Formula; Space group; Method; Remark; Formation energy [eV atom⁻¹]
BaLaBiI8; C2; PBEsol+D3(BJ); doubtful: it includes the strain energy of another functional's geometry; -1.73
FeGe2; Fmmm; MACE-MPA-0 (machine-learned potential); -; -0.03